First-principles data

With PBEsol, we obtain for Al1 Ga2 N4 Sc1 in P-4m2, tetragonal (-3% (110) biaxial strain, out-of-plane dimension fixed) a total energy per atom referenced to zero strain of 28.39 meV per atom and a ⟨σ∥⟩ (tension positive) of -13.07 GPa.
With PBEsol, we obtain for marcasite-type RuAs2 (uniaxial [001] strain of +2%) a total energy per atom referenced to zero strain of 4.632 meV per atom and a stress along the uniaxial loading direction (positive for tension) of 4.477 GPa.
Calculations on Al2 In1 N5 Sc2 in C2/m, monoclinic (+2% (001) biaxial strain, out-of-plane dimension fixed) with PET-OMat-S (machine-learned potential) yield a total energy per atom referenced to zero strain of 11.60 meV per atom and a ⟨σ∥⟩ (tension positive) of 8.285 GPa.
Calculations on Ca1 F2 in Fm-3m, cubic (uniaxial [110] strain of +1.5%) with PET-OMat-S (machine-learned potential) yield a total energy per atom referenced to zero strain of 0.874 meV per atom and a stress along the uniaxial loading direction (positive for tension) of 1.322 GPa.
With PBEsol, we obtain for chalcopyrite ZnSiP2 in I-42d, tetragonal (+2% (100) biaxial strain, out-of-plane dimension fixed) a total energy per atom referenced to zero strain of 8.697 meV per atom and a ⟨σ∥⟩ (tension positive) of 3.894 GPa.
With PBEsol, we obtain for S1 Se2 Te1 Zn4 in I-42m, tetragonal (-3% uniaxial deformation along [001], cell otherwise fixed) a total energy per atom referenced to zero strain of 5.727 meV per atom and a stress along the uniaxial loading direction (positive for tension) of -2.717 GPa.
With r2SCAN, we obtain for chalcopyrite CdSnSb2 (-1.2% equibiaxial strain in (100)) a total energy per atom referenced to zero strain of 1.821 meV per atom and a ⟨σ∥⟩ (tension positive) of -0.704 GPa.
Calculations on Ba2 Ir1 O4 in I4/mmm, tetragonal (-0.5% equibiaxial strain in (110)) with PET-MAD-S 1.6 (machine-learned potential) yield a total energy per atom referenced to zero strain of 0.434 meV per atom and a ⟨σ∥⟩ (tension positive) of -0.975 GPa.